Calculated properties

Crystal & System & Functional & Remark & Lower limit of log10 of the uptake rate on TiN(100) over that on Si3N4 (150 °C) & Lower limit of log10 of the uptake rate on TiN(100) over that on Si3N4 (250 °C) & Lower limit of log10 of the uptake rate on TiN(100) over that on Si3N4 (350 °C) & Upper limit of log10 of the uptake rate on TiN(100) over that on Si3N4 (150 °C) & Upper limit of log10 of the uptake rate on TiN(100) over that on Si3N4 (250 °C) & Upper limit of log10 of the uptake rate on TiN(100) over that on Si3N4 (350 °C) \\
\hline
TiN(100) (bare) vs. a-Si3N4 (NH2: 4.3 nm⁻², NH: 4.3 nm⁻²) & initial uptake of bis(cyclopentadienyl)ruthenium after the inhibitor acetylacetone (enol) (100 Pa; a layer with a one-molecule gap in each cell wherever it stays), p_precursor = 10 Pa & transition-state theory on rev-vdW-DF2//r²SCAN+rVV10 (no better than guessing on published processes) & this method missed its lab check on sticking probabilities; first steps on ideal surfaces, not a film's selectivity; one patch of a glass that a learned potential made; the limits are for a further step that takes 1 s or no time; the slab has a lower form; this approach missed its lab check on selectivity; uptake on TiN(100) may be too low & -10.8 & -10.9 & -11.0 & -2.5 & -1.9 & -1.4 \\